{"compound": "ScAgAu", "space_group": "I4mm", "method": "r²SCAN", "first-neighbor distance r(Sc–Au) [Å]": 2.86, "first-neighbor distance r(Sc–Ag) [Å]": 2.89}
{"compound": "PdAuZn5", "space_group": "P4/mmm", "method": "r²SCAN", "NN Zn–Zn separation [Å]": 2.57, "first-neighbor distance r(Pd–Zn) [Å]": 2.58, "first-neighbor distance r(Au–Zn) [Å]": 2.68}
{"compound": "MnMoF5", "space_group": "C2/c, no. 15", "method": "r2SCAN+U", "first-neighbor distance r(Mn–F) [Å]": 2.02, "first-neighbor distance r(Mo–F) [Å]": 2.04}
{"compound": "FrP3O8", "space_group": "P-3", "method": "r²SCAN", "first-neighbor distance r(P–O) [Å]": 1.48, "first-neighbor distance r(Fr–O) [Å]": 3.14}
{"compound": "Ru2AlAs", "space_group": "P4/mmm, no. 123", "method": "r²SCAN", "first-neighbor distance r(Ru–Al) [Å]": 2.60, "first-neighbor distance r(Ru–As) [Å]": 2.60}
{"compound": "thallous dihydrogen phosphate", "space_group": "P-1, no. 2", "method": "r²SCAN", "first-neighbor distance r(H–O) [Å]": 1.01, "first-neighbor distance r(P–O) [Å]": 1.51, "first-neighbor distance r(Tl–O) [Å]": 2.67}
{"compound": "TlPm(SeO3)2", "space_group": "C2/c, no. 15", "method": "r²SCAN", "first-neighbor distance r(Se–O) [Å]": 1.69, "first-neighbor distance r(Pm–O) [Å]": 2.41, "first-neighbor distance r(Tl–O) [Å]": 2.78}
{"compound": "ordered Au2Sn0.5Ge0.5", "space_group": "P-1, no. 2", "method": "r²SCAN", "first-neighbor distance r(Au–Ge) [Å]": 2.62, "first-neighbor distance r(Au–Sn) [Å]": 2.81}
{"compound": "Mn4Pd7Pt", "space_group": "P-1", "method": "r²SCAN", "first-neighbor distance r(Mn–Pd) [Å]": 2.64, "first-neighbor distance r(Mn–Pt) [Å]": 2.74}
{"compound": "Ta2WMo8", "space_group": "C2/m, no. 12", "method": "r²SCAN", "NN Mo–Mo separation [Å]": 2.71, "first-neighbor distance r(W–Mo) [Å]": 2.72, "first-neighbor distance r(Ta–Mo) [Å]": 2.75}
{"compound": "CrNiPt2", "space_group": "P4/mmm, no. 123", "method": "r²SCAN", "first-neighbor distance r(Cr–Pt) [Å]": 2.67, "first-neighbor distance r(Ni–Pt) [Å]": 2.67}
{"compound": "Ge2BrF4", "space_group": "C2, no. 5", "method": "r2SCAN+rVV10", "first-neighbor distance r(Ge–F) [Å]": 1.77, "first-neighbor distance r(Ge–Br) [Å]": 2.51}
{"compound": "ScZrAl", "space_group": "I4mm", "method": "r²SCAN", "first-neighbor distance r(Zr–Al) [Å]": 2.97, "first-neighbor distance r(Sc–Al) [Å]": 3.00}
{"compound": "Pr4N2Te3", "space_group": "Pnma, no. 62", "method": "r2SCAN+rVV10", "first-neighbor distance r(Pr–N) [Å]": 2.32, "first-neighbor distance r(Pr–Te) [Å]": 3.12}
{"compound": "Ca2PdScO6", "space_group": "P21/c, no. 14", "method": "r²SCAN", "first-neighbor distance r(Pd–O) [Å]": 1.97, "first-neighbor distance r(Sc–O) [Å]": 2.06, "first-neighbor distance r(Ca–O) [Å]": 2.33}
{"compound": "ScNiPdAl", "space_group": "F-43m, no. 216", "method": "r²SCAN", "first-neighbor distance r(Ni–Al) [Å]": 2.68, "first-neighbor distance r(Sc–Ni) [Å]": 2.68, "first-neighbor distance r(Sc–Pd) [Å]": 2.68}